compound, case, method, remark, result
H-Ge(111) surface with each top Ge atom singly terminated, "etch step (*Ge)GeF3 + HF(g) + NH3(g) → *GeH + GeF4(g) + NH3(g) (HF breaking the last Ge-Ge back bond, with NH3 as the proton's relay; once the site has reacted with 2 HF), 1.25 nm² cell", HSE06-D3(BJ)//r2SCAN+rVV10 with a ωB97M-V cluster correction, r2SCAN+rVV10 missed its lab check on barriers; a higher saddle may lie on the way; a lower path may exist; the saddle covers only a later part of the step, activation barrier (from the adsorbed state) 1.51 eV; transition-state energy (relative to the separated reactants) 0.50 eV
OH-terminated amorphous SiO₂ (4.1 OH nm⁻²), "reaction O-H* + O-B(OiPr)2* → (O)2B(OiPr)* + iPrOH (later ligand exchange; following O-H* + B(OiPr)3 → O-B(OiPr)2* + iPrOH; the grafted B is bonded to one O of the surface), 1.45 nm² cell", HSE06-D3(BJ)//r2SCAN+rVV10 with a CCSD(T) cluster correction, r2SCAN+rVV10 missed its lab check on barriers; one patch of a glass that a learned potential made, "activation barrier 1.07 eV; reverse barrier (from the adsorbed products) 0.47 eV; overall barrier (largest rise from any state to a later one, desorption included) 1.07 eV"